[a mean-field microkinetic model on optB88-vdW//rev-vdW-DF2 (worse than guessing on published processes)] Ir(Me-amd)(CO)2/SiH4 process for thermal Ir ALD on Ir(111), doses: 10 Pa for 2 s then 100 Pa for 10 s, with 5 s purges, Me-amd: N,N'-dimethylacetamidinate (remark: this model missed its lab check; the model has no sink for the precursor's carbon, so any that stays limits growth; unlimited, CVD-like growth from an endless supply of gas, with solid Si favoured): net areal density of Ir atoms added per cycle at 300 °C = 21 atoms/nm², net areal density of Ir atoms added per cycle at 400 °C = 400 atoms/nm²